Calculated properties

Task: estimate the optB88-vdW//rev-vdW-DF2 result for Al–Cl bond scission in adsorbed Al(CH3CH(CH2)CH3)Cl on Al-terminated D023-ZrAl3(110), giving Al(CH3CH(CH2)CH3)* + Cl* (remark: this method puts whole depositions too far uphill).
Answer: reaction energy relative to isolated adsorbed species, without coadsorbate interactions 0.06 eV

Q: What does RPBE//rev-vdW-DF2 give for the conversion of surface-bound NH3 to surface-bound NH2 and one H adatom on Rh(211) with acac preadsorbed at an areal density of 1.7 nm⁻² (1.78 nm² cell, acac: acetylacetonate) (remark: not checked against measurements)?
A: The reaction energy relative to isolated adsorbed species, without coadsorbate interactions is -0.05 eV.

Task: estimate the r2SCAN+rVV10//rev-vdW-DF2 result for the reaction Al(acac)(CH3)2* → Al(CH3)2* + acac* on Al-terminated Ni2Al3(10-11) (acac: acetylacetonate) (remark: this method puts whole depositions too far uphill).
Answer: reaction energy relative to isolated adsorbed species, without coadsorbate interactions 0.57 eV

Q: What does RPBE//r2SCAN+rVV10 give for the reaction Te (adatom) + P (top layer) → Te (top layer) + P (adatom) (an adatom's exchange into the top layer) on unpassivated clean GaP(110) surface (periodic surface cell, 1.25 nm²) (remark: not checked against measurements)?
A: The reaction energy is 0.46 eV.

Q: What does r2SCAN+rVV10//rev-vdW-DF2 give for the dissociation step *SiI2OCH(CH3)2 → *CH3CH(CH3)O + *SiI2 on the (0001) facet of Ti5Si3 terminated by both Si and Ti (remark: not checked against measurements; run without spin, with rev-vdW-DF2's change with spin added; the program warned about an electronic state)?
A: The reaction energy relative to isolated adsorbed species, without coadsorbate interactions is -1.16 eV.

Task: estimate the r2SCAN+rVV10 result for the reaction Cl* + H* → HCl(g) (recombinative desorption) at two neighbouring top atoms (Al-Cl and Al-H) on AlN(0001) with H background coverage around the reaction site (H adatoms at 0.75 per surface atom, 1.00 nm² cell) (remark: not checked against measurements).
Answer: reaction energy to the separated products 4.25 eV

Q: What does RPBE//rev-vdW-DF2 give for SiHCl3* → SiHCl2* + Cl* on I-precovered, Si-terminated Mo3Si(110) (5.9 I/nm²) (cell cross-section 1.35 nm^2) (remark: not checked against measurements; an adsorbed state may be short-lived)?
A: The reaction energy relative to isolated adsorbed species, without coadsorbate interactions is 3.01 eV.

Q: What does rev-vdW-DF2 give for the surface reaction Al(CH3CH(CH2)CH3)(C5H5)(ad) → Al(CH3CH(CH2)CH3)(ad) + C5H5(ad) on Al-terminated NiAl (100) (remark: this method puts whole depositions too far uphill; an adsorbate's ring lies on the surface, and has nearly left its metal)?
A: The reaction energy relative to isolated adsorbed species, without coadsorbate interactions is -1.02 eV.

Task: estimate the r2SCAN+rVV10//rev-vdW-DF2 result for splitting of CH3CH(C)NCHCNC(CH)CH2* into co-products CH3CH(C)NCHCNCCH2* and CH* on the (111) face of nickel (remark: not checked against measurements).
Answer: reaction energy relative to isolated adsorbed species, without coadsorbate interactions 0.34 eV

Task: estimate the rev-vdW-DF2 result for the reaction CO* → C* + O* on Al/Cu-terminated η2-CuAl(001) (axes b < c < a) (remark: not checked against measurements).
Answer: reaction energy relative to isolated adsorbed species, without coadsorbate interactions -0.87 eV

Q: What does RPBE//r2SCAN+rVV10 give for the reaction Mg-O-H* + ZnEt2 → Mg-O-ZnEt* + C2H6 (next cycle's ligand exchange; following O-H* + MgCp2 → O-Mg(C5H5)* + CpH and then O-Mg(C5H5)* + H2O → O-Mg(OH)* + CpH; the grafted Mg is bonded to two O and one OH of the surface) on (101) face of α-cristobalite (SiO2) bearing 4.9 single silanols (≡Si–OH) per square nanometre (slab area 1.63 nm² per cell) (remark: not checked against measurements; other bonds change too; the starting surface has a lower form)?
A: The net energy change from isolated reactants to isolated products is -1.62 eV, the ΔE_rxn from separated reactants to products still adsorbed on the surface is -1.20 eV and the desorption energy of the gaseous byproduct is -0.42 eV.

Task: estimate the RPBE//rev-vdW-DF2 result for the reaction Ni(PF3)* → Ni* + PF3* on Ni-terminated δ-Ni2Si(100) (axes b < a < c) precovered with 8.6 SiCl per nm² (1.05 nm² cell) (remark: this method puts whole depositions too far uphill; the layer rearranges into a higher form than its reference, and a lower one may exist; the layer rearranges into a lower form than its reference; the layer has a lower arrangement that the search missed).
Answer: reaction energy relative to isolated adsorbed species, without coadsorbate interactions -1.04 eV

Q: What does r2SCAN+rVV10//rev-vdW-DF2 give for *NHN → *N2 + *H over Ir(100) (remark: not checked against measurements)?
A: The reaction energy relative to isolated adsorbed species, without coadsorbate interactions is -0.46 eV.

Task: estimate the HSE06-D3(BJ)//r2SCAN+rVV10 with a ωB97M-V cluster correction result for the etch step (*Si)2(*SiCl)SiCl + F(g) → (*Si)2SiClF + *SiCl• (F• breaking the Si-Si dimer bond) on Si(100)-(2×1), with one Cl on each dimer atom (1.18 nm² cell) (remark: not checked against measurements).
Answer: reaction energy relative to the separated reactants -3.68 eV

Task: estimate the HSE06-D3(BJ)//r2SCAN+rVV10 result for the reaction I* + H* → HI(g) (recombinative desorption) at neighbouring atoms of two dimers in one row (Ge-I and Sn-H) on clean Ge(001)-(2×1) apart from the reaction site (periodic surface cell, 2.56 nm²) (remark: not checked against measurements).
Answer: reaction energy to the separated products 1.77 eV

Q: What does RPBE//rev-vdW-DF2 give for the MoSi2(110) surface step SiHBr3(a) → SiHBr2(a) + Br(a) (tetragonal phase, Mo/Si-terminated) (remark: not checked against measurements)?
A: The reaction energy relative to isolated adsorbed species, without coadsorbate interactions is -0.41 eV.